Calculated properties

With r2SCAN meta-GGA, we obtain for an O atom (bonded to 1 In and 2 Ga at 1.82 to 2.29 Å) in amorphous In-Ga oxide (In:Ga = 3:1) (defect-free, quenched sample 5) (remark: such values missed their lab check; a learned potential made the glass) a nuclear quadrupole coupling constant C_Q of ¹⁷O of 4.32 MHz and a η$_Q$ of 0.70.
With r2SCAN meta-GGA, we obtain for an O atom (bonded to 2 In, 1 Ga and 1 Zn; 3.98 Å from the defect) at interstitial H (charge -1; as H on metal; nearest metals Zn at 1.9 Å, In at 1.9 Å, Zn at 2.2 Å, Zn at 2.5 Å and Zn at 3.2 Å) in a-In–Ga–Zn–O with cation ratio In:Ga:Zn = 1:1:4 (remark: such values missed their lab check; a learned potential made the glass; usually not the lowest form at this charge; includes a lasting rearrangement of the glass) a nuclear quadrupole coupling constant C_Q of ¹⁷O of -2.45 MHz and a η$_Q$ of 0.51.
Calculations on an O atom (bonded to 1 In and 3 Zn; 3.41 Å from the defect) at an O vacancy (charge +2; the missing O was bonded to 2 In and 2 Zn; nearest metals Zn at 2.2 Å, In at 2.5 Å, In at 2.6 Å, Zn at 2.7 Å and Zn at 3.1 Å) in amorphous indium-zinc oxide (1:2 In:Zn) with HSE06 on r2SCAN geometries (remark: such values missed their lab check; a learned potential made the glass) yield a nuclear quadrupole coupling constant C_Q of ¹⁷O of -1.20 MHz.
Calculations on an O atom (bonded to 2 Ga and 1 Zn; 3.91 Å from the defect) at interstitial H (charge -1; as H on metal; nearest metals Zn at 1.7 Å, Ga at 1.7 Å, Zn at 2.8 Å, Ga at 3.1 Å and Ga at 3.1 Å) in amorphous gallium-zinc oxide (5:1 Ga:Zn) with HSE06 on r2SCAN geometries (remark: such values missed their lab check; a learned potential made the glass; usually not the lowest form at this charge) yield a nuclear quadrupole coupling constant C_Q of ¹⁷O of 5.92 MHz.